Calculated properties

zirconium monosulfide [#129], +2% biaxial strain in the (100) plane | PET-MAD-S 1.6 (machine-learned potential) | energy difference ΔE with respect to the unstrained lattice: 6.349 meV per atom | average of the two in-plane principal stresses (tension taken as positive): 2.457 GPa